Calculations on Mg4Zn3HgF8 (R-3m) with HSE (remark: doubtful: it includes the strain energy of another functional's geometry) yield a heat of formation of -2.53 eV per atom.
With SOGGA, we obtain for monoclinic Sc$_5$Co$_2$ (C2/c, monoclinic) (remark: doubtful: it includes the strain energy of another functional's geometry) a heat of formation of -0.20 eV per atom.
Calculations on orthorhombic LaFe$_2$C$_2$ (Fddd, orthorhombic) with OFR2 (remark: doubtful: it includes the strain energy of another functional's geometry) yield a heat of formation of -0.30 eV per atom.
With GGA-PBEsol, we obtain for tetragonal CaAuBi$_2$ (I4/mmm, tetragonal) a heat of formation of -0.49 eV per atom.
With HSE, we obtain for tetragonal La$_2$Sc$_2$Sb$_2$P (I4/mmm, tetragonal) (remark: doubtful: it includes the strain energy of another functional's geometry) a heat of formation of -1.29 eV per atom.
Calculations on rhombohedral W$_2$MoSi$_5$C$_8$ (R3m, rhombohedral) with GGA-PBEsol yield a heat of formation of 0.16 eV per atom.
With r²SCAN, we obtain for cubic CaY$_2$O$_4$ (Fd$\bar{3}$m, cubic) a heat of formation of -3.69 eV per atom.
Calculations on rhombohedral Ta$_3$V$_3$Rh$_2$ (R32, rhombohedral) with rMS-RPBEl (remark: doubtful: it includes the strain energy of another functional's geometry) yield a heat of formation of -0.35 eV per atom.
Calculations on rhombohedral Mg$_3$AuZn$_8$ (R3m, rhombohedral) with r2SCAN+SOC yield a heat of formation of -0.15 eV per atom.
With r2SCAN+SOC, we obtain for orthorhombic Hf$_5$ScAu$_8$ (Amm2, orthorhombic) (remark: doubtful: it includes the strain energy of another functional's geometry) a heat of formation of -0.63 eV per atom.
With HSE, we obtain for monoclinic K$_2$TiBr$_4$I$_2$ (C2/m, monoclinic) a heat of formation of -1.53 eV per atom.
Calculations on trigonal Sr$_3$Al$_3$SiGeNbO$_{14}$ (P3, trigonal) with LDA yield a heat of formation of -3.22 eV per atom.
With HSE, we obtain for SrMg5Te6 (C2/m) a heat of formation of -1.10 eV per atom.
Calculations on monoclinic Cd$_3$Zn$_3$S$_4$Se$_2$ (C2, monoclinic) with LDA (remark: doubtful: it includes the strain energy of another functional's geometry) yield a heat of formation of -0.71 eV per atom.
Calculations on orthorhombic Sc$_3$In$_2$AlN$_6$ (Amm2, orthorhombic) with AM05 (remark: doubtful: it includes the strain energy of another functional's geometry) yield a heat of formation of -1.20 eV per atom.
Calculations on Mg3Ir2Ag (P4/mmm) with r²SCAN yield a heat of formation of -0.31 eV per atom.
Calculations on tetragonal Cs$_2$GeF$_2$Cl$_4$ (I4/mmm, tetragonal) with GGA-PBEsol yield a heat of formation of -1.92 eV per atom.
Calculations on cubic VMnFeCo (F$\bar{4}$3m, cubic) with GGA-PBEsol (remark: doubtful) yield a heat of formation of -0.11 eV per atom.
With MS0, we obtain for tetragonal Y$_3$Ni$_2$Zn (P4/mmm, tetragonal) (remark: doubtful: it includes the strain energy of another functional's geometry) a heat of formation of -0.34 eV per atom.
Calculations on tetragonal Ta$_2$W (I4/mmm, tetragonal) with HSE (remark: doubtful: it includes the strain energy of another functional's geometry) yield a heat of formation of -0.08 eV per atom.
With r2SCAN+rVV10, we obtain for V3Ru2Fe2 (R-3m) (remark: doubtful) a heat of formation of -0.18 eV per atom.
With SevenNet-0 (machine-learned potential), we obtain for orthorhombic Li$_2$LaSbO$_4$ (Imma, orthorhombic) a heat of formation of -2.12 eV per atom.
Calculations on monoclinic SnGeBi$_4$Te$_8$ (Cm, monoclinic) with rev-vdW-DF2 yield a heat of formation of -0.21 eV per atom.
Calculations on orthorhombic Co$_3$IrAlGa$_3$ (Pmmm, orthorhombic) with r²SCAN (remark: doubtful: the cells may be in different spin or electronic states, so their differences needn't come from the stated change) yield a heat of formation of -0.32 eV per atom.
Calculations on tetragonal Tl$_2$ZnSiTe$_4$ (I$\bar{4}$2m, tetragonal) with LDA (remark: doubtful: it includes the strain energy of another functional's geometry) yield a heat of formation of -0.18 eV per atom.
With LDA, we obtain for GaAl4As5 (I-4m2) (remark: doubtful: it includes the strain energy of another functional's geometry) a heat of formation of -0.43 eV per atom.
With rev-vdW-DF2, we obtain for tetragonal WRu$_3$SiGe (I4/mmm, tetragonal) (remark: doubtful: it includes the strain energy of another functional's geometry) a heat of formation of -0.25 eV per atom.
Calculations on rhombohedral MgCd$_3$STe$_3$ (R3m, rhombohedral) with HSE yield a heat of formation of -0.72 eV per atom.
Calculations on AlNb2W5 (Pm) with MACE-MPA-0 (machine-learned potential) yield a heat of formation of 0.01 eV per atom.
With MACE-MPA-0 (machine-learned potential), we obtain for RhPd4Ni4 (I4/mmm) a heat of formation of 0.04 eV per atom.
With PET-OMAD-S (machine-learned potential), we obtain for Mo4BSi (P4/mcc) a heat of formation of -0.35 eV per atom.
With r2SCAN+rVV10, we obtain for a 2D form of monoclinic TaMo3ReS10 (Cm) (1 layer thick) (remark: doubtful: it includes the strain energy of another functional's geometry) a heat of formation of -0.97 eV per atom.